Computed values

At the r2SCAN+rVV10 shifted to the HSE06 gap level, Na2CaUSe4 [P2/m, #10] shows a RI at 589 nm (34° from the c axis) of 2.19, a real part of the refractive index at 589 nm with the electric field 15° off the a axis of 2.39 and an index of refraction along b at a wavelength of 589 nm of 2.42.
At the r2SCAN+rVV10 shifted to the HSE06 gap level, KTl2UCl8 [P2/m, #10] shows a real part of the refractive index at 589 nm with the electric field 9° off the a axis of 1.90, an index of refraction along b at a wavelength of 589 nm of 2.02 and an index of refraction at 589 nm almost perpendicular to the ab-plane of 2.33.
At the r2SCAN+rVV10 shifted to the HSE06 gap level, C12H14N4NiO6 [P-1, #2] shows a real part of the refractive index at 589 nm with the electric field 51° off the a axis of 1.49, a RI at 589 nm (19° from the c axis) of 1.85 and a real part of the refractive index at 589 nm with the electric field 41° off the a axis of 1.91.
According to r2SCAN shifted to the HSE06 gap, Hg2(CN2)Cl2 [P2_1/c, #14] has a RI at 589 nm (7° from the c axis) of 1.93, an index of refraction along b at a wavelength of 589 nm of 2.16 and an index of refraction at 589 nm approximately perpendicular to the bc-plane of 2.20.